Simulation summary

The (Te_P–v_Ga) defect complex in GaP (charge +1, spin 3/2, about C3v symmetry, nucleus: P with 4 Ga at 2.36 Å, 3.79 Å from the atom with the most spin, mean of 6 alike) was studied in HSE (remark: the ground state is unsure; the isotropic part lacks core polarization), where its principal ³¹P hyperfine value (smallest in size) equals 4.36 MHz, its principal ³¹P hyperfine value (middle in size) equals 4.66 MHz and its principal ³¹P hyperfine value (largest in size) equals 23.4 MHz.